{"formula": "Si", "case": "substitutional S atom next to a substitutional Se atom, charge +1, spin 1/2, about C3v symmetry, nucleus: Si with 4 Si at 2.35 to 2.36 Å, 4.62 Å from the atom with the most spin, mean of 3 alike", "xc": "HSE06 hybrid DFT", "remark": "probably depends on the cell's size; sensitive to the k-mesh; the isotropic part lacks core polarization", "isotropic ²⁹Si hyperfine coupling a [MHz]": -13.3, "axial ²⁹Si hyperfine coupling b (A∥ = a + 2b) [MHz]": -0.41}
{"formula": "4H-SiC", "case": "vanadium substituting for Si next to a missing Si atom, 4H polytype, charge -2, spin 1/2, on the hexagonal site of Si and the quasi-cubic site of Si, about C1 symmetry, nucleus: Si with 4 C at 1.83 to 1.91 Å, 1.83 Å from the atom with the most spin, the lower in isotropic coupling's size of 2 such", "xc": "DD-PBE0 on HSE06 geometries", "remark": "the ground state is unsure; the isotropic part lacks core polarization", "isotropic ²⁹Si hyperfine coupling a [MHz]": 23.8, "axial ²⁹Si hyperfine coupling b (A∥ = a + 2b) [MHz]": 0.42}